Computed values

| compound | symmetry | theory | stabilization energy of the lowest collinear or noncollinear state relative to the ferromagnet [meV per magnetic atom] |
|---|---|---|---|
| Ni3Fe2Te2O12 | R3 | r2SCAN | 86 |
| MnMoN2 | Pbcm | r2SCAN | 307 |
| Al2Cr2S5 | P1 | r2SCAN | 78 |